First-principles data

[r²SCAN] RbLi6(BO3)2F(010) slab in Pnma, Li-terminated, with O beneath, from the bulk band edges: ionization potential = 5.2 eV
[HSE06] Rb2In3(102) slab in I4/mmm, RbIn2-terminated, with Rb2In2 beneath, from the bulk band edges: ionization potential = 2.1 eV
[HSE06] Ge2SiAs3(20-1) slab in C2/m, As-terminated, with As and As beneath, from the bulk band edges: ionization potential = 5.0 eV
[r²SCAN] Mg6Se5S in C2/m, (131) surface, ending in Mg6Se5S over Mg6Se5S, from the bulk band edges: ionization potential = 5.3 eV